First-principles data

a-SiO₂ with a surface OH coverage of 4.1 per nm², reaction O-H* + Ru(tmm)(CO)3 → O-Ru(CO)3(tmm·H)* (Ru(tmm)(CO)3 = tricarbonyl(trimethylenemethane)ruthenium) at a full inhibitor layer of butyl(dimethylamino)dimethylsilane (bound by SiMe2(nBu)(NMe2) + H* → SiC6H15* + C2H7N; 2.1 per nm²), less one molecule per cell,, 1.45 nm² periodic slab, gas held at 10 Pa | transition-state theory on optB88-vdW//r2SCAN+rVV10 (remark: not checked against measurements; from a constrained structure, not a true saddle; one patch of a glass that a learned potential made; the slab has a lower form; with estimated vibrations) | kB T² d ln k/dT for the reaction from the adsorbed state at 250 °C: 1.13 eV | log k (base 10, k in s⁻¹) for the surface reaction from the adsorbed state at 250 °C: 1.0 | log10 of the backward rate constant (s⁻¹) at 250 °C: 2.0 | base-10 logarithm of the per-site forward rate in s⁻¹ at 250 °C, assuming no reverse reaction: -5.0
Ru adatom on free-standing 1H-WS₂ monolayer with a WS_3 vacancy cut from the upper face, one W removed with three of its S neighbours, adsorbed from above, 77-atom sheet supercell | r2SCAN+rVV10 | HOMO energy relative to the vacuum level on the atom's side: -5.56 eV | LUMO energy referenced to vacuum at the atom-bearing face: -5.14 eV
amorphous phase of InGaZnO₄ (3 K/ps quench), O atom (bonded to 3 Ga; 3.92 Å from the defect) at an O vacancy holding two H (charge 0; as two H on metals; the missing O was bonded to 2 In, 1 Ga and 1 Zn; nearest metals Ga at 1.7 Å, Zn at 2.0 Å, In at 2.2 Å, In at 2.6 Å and Zn at 3.3 Å) | r2SCAN meta-GGA (remark: not checked against measurements; a learned potential made the glass; with the core hole its sign may differ) | O 1s binding energy shift without final-state effects, relative to the O average in the defect-free film: 0.23 eV | defect-induced initial-state shift in the O 1s binding energy of the same atom: 0.00 eV
ZrF₄(100) in the β phase, reaction Zr* + 4 F* + SiH4(g) → Zr vacancy + ZrHF3(g) + SiH3F(g) at a top Zr atom (originally bonded to 6 F), surface area of 1.54 nm² per cell | RPBE//r2SCAN+rVV10 (remark: r2SCAN+rVV10 missed its lab check on which materials etch) | energy of the overall reaction per atom removed: 1.78 eV
the reaction CHCC(O)CHCCC* → CHCC(O)CHC* + C2* on Ir(211) | optB88-vdW//rev-vdW-DF2 (remark: the same calculation in rev-vdW-DF2 missed its lab check) | activation energy from the adsorbed reactant: 1.20 eV
gaseous FeCl(CO)⁺, quintet, cation of: carbonylchloroiron | ωB97X-D3(BJ) | ω_1 (harmonic, 6 modes in ascending order): 18 cm⁻¹ | ω_2 (harmonic, 6 modes in ascending order): 255 cm⁻¹ | ω_3 (harmonic, 6 modes in ascending order): 268 cm⁻¹ | ω_4 (harmonic, 6 modes in ascending order): 269 cm⁻¹ | ω_5 (harmonic, 6 modes in ascending order): 516 cm⁻¹ | ω_6 (harmonic, 6 modes in ascending order): 2377 cm⁻¹
initially bare Ge(100), with buckled dimers (p(2×2)), after adsorbing 4.7 H per nm², 1.28 nm² cell | r2SCAN+rVV10 | back bonds broken per computational cell: 0.0
HF₂⁻-mediated Ge–Si bond scission in the SiGe model cluster Ge(GeH₃)(SiH₃)(OH)-SiH₃ in water, with 3 extra water molecules treated explicitly, 1 mol L⁻¹ etchant, direct pathway involving no adduct | ωB97M-V/SMD//B3LYP-D4 (remark: this method missed its lab check; rough, as its top isn't a saddle; ωB97M-V's barriers for Ge and SiGe are far above those from measured etch rates) | effective activation Gibbs energy at 25 °C (maximum rise above the lowest preceding minimum, reactants included): 142.7 kJ/mol | log10 of the Eyring rate constant per bond (s⁻¹) at 25 °C and 1 M etchant: -12.2 | log10 of the bimolecular Eyring rate constant per bond (L mol⁻¹ s⁻¹, 25 °C, dilute limit): -12.2
amorphous oxide with a metal composition of In:Ga:Zn = 3:1:1, O atom (bonded to 4 In; 2.37 Å from the defect) at an O vacancy holding one H (charge +1; as H on metal; the missing O was bonded to 2 In and 1 Zn; nearest metals In at 1.8 Å, Zn at 1.9 Å, In at 2.1 Å, In at 3.3 Å and Zn at 3.4 Å) | HSE06 on r2SCAN geometries (remark: such values missed their lab check; a learned potential made the glass; includes a lasting rearrangement of the glass) | C_Q(¹⁷O): 1.85 MHz
NH₂O⁻-mediated Ge–Si bond scission in the SiGe model cluster GeH₂(SiH₃)-SiH₃ in water, with 3 extra water molecules treated explicitly, 1 mol L⁻¹ etchant, direct pathway involving no adduct | r2SCAN-D4/SMD//B3LYP-D4 (remark: this method missed its lab check; ωB97M-V's barriers for Ge and SiGe are far above those from measured etch rates) | effective activation Gibbs energy at 25 °C (maximum rise above the lowest preceding minimum, reactants included): 123.4 kJ/mol | log10 of the Eyring rate constant per bond (s⁻¹) at 25 °C and 1 M etchant: -8.8
bixbyite In2O3 in Ia-3, Ga on In's site, charge +1, spin 1/2, on the In site with 6 O at a mean 2.18 Å, about C1 symmetry, nucleus: In with 6 O at 2.11 to 2.26 Å, 4.81 Å from the atom with the most spin | HSE06 hybrid DFT (remark: the isotropic part lacks core polarization) | ¹¹⁵In isotropic hyperfine constant: -41.3 MHz | anisotropic ¹¹⁵In hyperfine interaction constant b (A∥ = a + 2b): 1.48 MHz
initially bare Mo(100), after adsorbing 15.2 F per nm², removal of one surface atom as MoF6(g), 0.79 nm² cell | rev-vdW-DF2//r2SCAN+rVV10 (remark: not checked against measurements; an upper bound; r2SCAN+rVV10's magnetism here may be an artefact) | E_removal (easiest site found, any ligands from the surface): 4.72 eV
amorphous oxide with a metal composition of In:Ga:Zn = 1:3:6, O atom (bonded to 2 Ga and 1 Zn; 2.77 Å from the defect) at an O vacancy (charge +2; the missing O was bonded to 2 Ga and 1 Zn; nearest metals Ga at 1.8 Å, Zn at 2.0 Å, Ga at 2.7 Å, Zn at 3.0 Å and Zn at 3.5 Å) | r2SCAN meta-GGA (remark: such values missed their lab check; a learned potential made the glass; includes a lasting rearrangement of the glass) | C_Q(¹⁷O): 5.92 MHz | quadrupolar asymmetry parameter ηQ: 0.05
clean (0001) facet of Ru, reaction HfCl4 → HfCl3* + Cl* at a full inhibitor layer of thiophene (bound by thiophene → C4H4S*; 2.5 per nm²), less one molecule per cell,, A = 1.57 nm² per cell | r2SCAN+rVV10 (remark: an unconfirmed saddle) | Bader charge of the reacting Hf atom at the transition state: 2.11 e | Bader charge of the reacting Cl atom at the transition state: -0.53 e
one-electron reduction of [CoF₂(H₂O)₄]⁺ to [CoF₂(H₂O)₄] in aqueous solution | ωB97M-V/SMD//B3LYP-D4 with 12 explicit outer waters (remark: the method's mean absolute error on like measurements is 0.19 V) | standard reduction potential vs. SHE: 1.68 V
hydroxylated monoclinic HfO₂(1̄11) surface with terminal and bridging OH densities of 2.3 and 2.3 nm⁻², respectively, reaction O-H* + AlEt3 → O-AlEt2* + C2H6 (first ligand exchange), A = 1.31 nm² per surface cell | ωB97M-V//r2SCAN+rVV10 (remark: not checked against measurements) | adsorption energy before reaction (negative if bound): -2.17 eV | reaction energy for the lowest-energy site found, between separated reactants and separated products: -3.65 eV
Si–C bond cleavage in the SiC or SiCO cluster model Si(OH)₃-CH₂SiH₃ by HF in aqueous solution, no further explicit waters, etchant at 1 mol/L, associative path | DLPNO-CCSD(T)/CBS//B3LYP-D4 plus ωB97M-V/SMD solvation (remark: this method missed its lab check) | Gibbs free energy of the reactant complex relative to the separated reactants at 25 °C: 6.8 kJ/mol | Gibbs free energy difference ΔG at 25 °C of transition state 1 (Si-F formation accompanied by H transfer) with respect to the sum of the isolated reactants: 109.1 kJ/mol | Gibbs energy of the addition intermediate at 25 °C measured from the isolated reactants: 56.8 kJ/mol | ΔG‡(TS2) with respect to the separated reactants for Si–C scission with H transfer at 25 °C: 166.0 kJ/mol | product-complex free energy at 25 °C, referenced to the free reactants: -101.7 kJ/mol
zinc-blende SiGe in F-43m, Hg on Si's site, an ordered alloy, net spin 2 μB at charge 0 and 1 μB at charge -1 | HSE06 hybrid DFT (remark: the spin is unsure) | ΔQ (0/-1): 2.29 amu^½ Å | maximum atomic displacement between charge states 0 and -1: 0.10 Å
Pt(acac) adsorbed on Si-terminated PtSi(011) (axes b < a < c), acac: acetylacetonate | rev-vdW-DF2 (remark: this method missed its lab check) | formation energy referenced to solid Pt and gas-phase CH₄, H₂O and H₂: 3.45 eV
bare TiN(100) surface, reaction Ru(PhEt)(Et-chd) → Ru(PhEt)* + Et-chd* (Ru(PhEt)(Et-chd) = (1-ethyl-1,4-cyclohexadiene)(ethylbenzene)ruthenium) at a full inhibitor layer of pyridine (bound by pyridine → C5H4N* + ½ H2; 4.5 per nm²), less one molecule per cell,, A = 1.78 nm² per cell | r2SCAN+rVV10 (remark: not checked against measurements; from a constrained structure, not a true saddle; its electronic state is in doubt) | ETS − EIS, with the adsorbed state as initial state (IS): 4.45 eV
[010]-tilt symmetric (203) grain boundary in WSi₂ (C11b structure) | PBEsol + Landauer transport (remark: the same calculation in r2SCAN missed its lab check on pure metals' clean boundaries; a lower structure may exist; sensitive to the cell, as the crystal has few channels) | area-specific resistance: 10.9 fΩ m² | average electron reflection coefficient: 64.0 % | Landauer conductance per unit area: 0.05876 ×10¹⁵ S/m²
clean (111) facet of Cu, reaction HfCp(NMe2)3 → C11H22HfN3* + H* (by C-H scission; HfCp(NMe2)3 = (cyclopentadienyl)tris(dimethylamido)hafnium) at a full inhibitor layer of 1,3-dimethylimidazol-2-ylidene (bound by IMe → C5H7N2* + ½ H2; 3.4 per nm²), less one molecule per cell,, 1.48 nm² periodic slab, gas held at 10 Pa | transition-state theory on optB88-vdW//r2SCAN+rVV10 (remark: not checked against measurements; a higher saddle may lie on the way; an unconfirmed saddle; the inhibitors move aside, over an unknown barrier; with estimated vibrations) | kB T² d ln k/dT for the reaction from the adsorbed state at 250 °C: 1.69 eV | log k (base 10, k in s⁻¹) for the surface reaction from the adsorbed state at 250 °C: -3.5 | decadic logarithm of the reaction probability per incident molecule at 250 °C: -13.0
trinickel silicide (Ni₃Si) in Pm3̄m | r2SCAN+rVV10//rev-vdW-DF2 (remark: not checked against measurements) | Gibbs free energy of formation at 200 °C (harmonic approximation): -0.452 eV per atom | Gibbs free energy of formation at 300 °C (harmonic approximation): -0.453 eV per atom | Gibbs free energy of formation at 400 °C (harmonic approximation): -0.455 eV per atom
trigonal yttrium oxyfluoride, H interstitial | DD-RSH-CAM (remark: a lower state may be missing; this method missed its lab check) | highest thermodynamically stable charge state: 1 e | lowest stable charge state: -1 e